Computed values

AuBrHg3 (R-3m); r2SCAN+rVV10; first-neighbor distance r(Au–Hg) 2.67 Å; first-neighbor distance r(Hg–Br) 3.33 Å
Br8Ge2TlV (P-3); r2SCAN+U+rVV10 shifted to the HSE06 gap; long-wavelength limit of the optical refractive index n_∞ 2.21; high-frequency dielectric constant ε_∞ 4.90; refractive index n (λ = 589 nm) 2.43; birefringence Δn at long wavelengths 0.002; birefringence at a wavelength of 589 nm 0.121; optical absorption edge at 1 μm⁻¹ (direct transitions only) 2.19 eV
Cu6MgZn6 (Immm); DFT (r2SCAN); optical reflectivity R at 450 nm 73 %; optical reflectivity R at 550 nm 79 %; optical reflectivity R at 633 nm 77 %; optical reflectivity R at 650 nm 77 %
potassium tricyanomethide (P-1); DFT (r2SCAN); C11 17.9 GPa; C12 10.6 GPa; C13 4.2 GPa; C22 35.6 GPa; C23 4.7 GPa; C33 18.9 GPa
ordered LiHg0.5Zn0.5Cl3 (R3); r2SCAN shifted to the HSE06 gap; long-wavelength limit of the optical refractive index n_∞ 1.91; high-frequency dielectric constant ε_∞ 3.65; refractive index n (λ = 589 nm) 1.97; birefringence Δn at long wavelengths 0.026; birefringence at a wavelength of 589 nm 0.026; ν_d 22
Ag2MgZr2F14 (C2/m); DFT (r2SCAN); m_e*[010] 1.8 m_e; electron effective mass m* along a direction tilted 3° from the reciprocal axis a* 21 m_e; electron mass 3° off the c-axis 39 m_e
ordered ScCd0.2Zn0.8 (P4/mmm); DFT (r2SCAN); real part of the dielectric function at 633 nm 0.97; ε_2 at 633 nm 17
Al4Pd3Pt (R3); DFT (r2SCAN); number of 4d electrons per palladium atom in filled states 9.3; band center ε_4d − E_F of occupied Pd states -3.80 eV; number of 5d electrons per platinum atom in filled states 9.0; band center ε_5d − E_F of occupied Pt states -4.05 eV; number of 3p electrons per aluminum atom in filled states 2.2; band center ε_3p − E_F of occupied Al states -4.08 eV